{"compound": "P at the Σ13 (510)[001] symmetric tilt grain boundary in fcc Cu", "system": "substituting on the most open Cu site, one solute atom per 0.98 nm²", "method": "r²SCAN", "remark": "this method missed its lab check", "segregation energy from a substitutional site in bulk Cu (negative if bound) [eV]": -0.08}